| compound | space group | system | method | lowest zone-center optical phonon frequency (negative if imaginary) [1/cm] |
|---|---|---|---|---|
| TiNb2MoC2 | Cm, #8 | - | MACE-MPA-0 (machine-learned potential) | 134.3 |
| cubic LuH2 | - | (111)-plane biaxial strain: +1%, cell clamped out of plane | CHGNet 0.3.0 (machine-learned potential) | 494.0 |
| LiInTe2 | P3m1, #156 | (0001) plane strained biaxially by +0.75% | PBEsol | 35.19 |
| chalcopyrite AgAlSe2 | - | (110) plane strained biaxially by -1.5% | PET-MAD-S 1.6 (machine-learned potential) | 28.51 |
| SiWO4 | Cmmm, #65 | - | PET-MAD-S 1.6 (machine-learned potential) | 158.9 |
| ScAlN2 | R-3m, #166 | - | PET-OMat-S (machine-learned potential) | 205.8 |
| AlSb | Cmcm, #63 | -1.5% strain applied along the [010] axis | PBEsol | 64.39 |
| hcp Al | P63/mmc, #194 | - | vdW-DF | 117.9 |
| TiW | Cmmm | - | PBE | 147.6 |
| HgCdO2 | R3m | - | SevenNet-l3i5 (machine-learned potential) | 31.52 |
| PbGeTi2O6 | P4/mmm | - | SevenNet-l3i5 (machine-learned potential) | -240.6 |
| Ga3NAs2 | I-4m2 | - | PBEsol | 63.05 |